Calculated properties

formula & case & theory & remark & result \\
\hline
La/V co-substituted Hf$_{0.5}$Zr$_{0.5}$O$_{2}$ (monoclinic, P21/c) with cation fractions of 9.38% and 9.38%, respectively & cell and ions relaxed to zero stress, single Hf$_{13}$Zr$_{13}$La$_{3}$V$_{3}$O$_{64}$ SQS cell & r²SCAN+rVV10 & - & average Bader charge per La atom 2.14 e; average Bader charge per Hf atom 2.72 e; average Bader charge per Zr atom 2.68 e; average Bader charge per V atom 2.35 e; average Bader charge per O atom -1.31 e \\
clean wurtzite ZnO(10$\bar{1}$0) surface & ligand transfer O* + WOF4 → O-WOF3* + F*, which hands F to a top Zn atom (originally bonded to 3 O), 1.34 nm^2 surface supercell & rev-vdW-DF2//r²SCAN+rVV10 & not checked against measurements & adsorption energy before reaction (negative if bound) -2.11 eV; ΔE$_{rxn}$ (separated reactants → product) -1.67 eV; ΔE (separated reactants → product, best site) -1.79 eV \\